DFT results

a collision-limit estimate on r2SCAN-D4//PBE0-D3(BJ) predicts that the gas-phase reaction Hf(SiMe3)(OMe)3 → Hf(OMe)3 + SiMe3 (remark: not checked against measurements) has a maximum possible log10 k∞ at 200 °C, k∞ in s⁻¹ of -7.3, a maximum possible log10 k∞ at 300 °C, k∞ in s⁻¹ of -2.6 and a maximum possible log10 k∞ at 400 °C, k∞ in s⁻¹ of 0.7.